First-principles data

a free-standing (101) film of 6 cation layers cut from rutile (P42/mnm) SnO2, with 1 × (O replaced by NH) on each face per 27 Å² cell
functional: r2SCAN+rVV10
remark: not checked against measurements
average bond length of surface NH bridging 2 metal atoms: 2.09 Å
average net charge from Bader analysis of surface NH attached to 2 metal centers: -0.95 e
mean bond length of surface oxygen with 2 cation neighbours: 2.00 Å
average net atomic charge (Bader) of surface oxygen with 2 cation neighbors: -1.23 e
mean bond length of surface oxygen with 3 cation neighbours: 2.12 Å
average net atomic charge (Bader) of surface oxygen with 3 cation neighbors: -1.27 e

free-standing (112)-oriented anatase TiO2 film (I41/amd, 6 cation layers thick), with 1 × (O replaced by NH) on each face per 29 Å² cell
functional: r2SCAN+rVV10
remark: not checked against measurements
average bond length of surface NH bridging 2 metal atoms: 1.92 Å
average net charge from Bader analysis of surface NH attached to 2 metal centers: -0.97 e
mean bond length of surface oxygen with 2 cation neighbours: 1.85 Å
average net atomic charge (Bader) of surface oxygen with 2 cation neighbors: -1.09 e
mean bond length of surface oxygen with 3 cation neighbours: 1.94 Å
average net atomic charge (Bader) of surface oxygen with 3 cation neighbors: -1.15 e

a free-standing (-101) film of 8 cation layers cut from monoclinic (P21/c) Hf0.5Zr0.5O2, Hf and Zr in alternate planes, with 1 × (O replaced by NH) on each face per 35 Å² cell
functional: r2SCAN+rVV10
remark: not checked against measurements
average bond length of surface NH bridging 2 metal atoms: 2.11 Å
average net charge from Bader analysis of surface NH attached to 2 metal centers: -1.18 e
mean bond length of surface oxygen with 3 cation neighbours: 2.11 Å
average net atomic charge (Bader) of surface oxygen with 3 cation neighbors: -1.31 e